{"formula": "Co5Cr2Ir", "sg": "I4/mmm, no. 139", "xc": "GGA-PBEsol", "remark": "doubtful: the cell and its end members may not have kept one structure", "energy of mixing from CrIr3 and CrCo3 in the Pm-3m structure [meV/atom]": 7.640}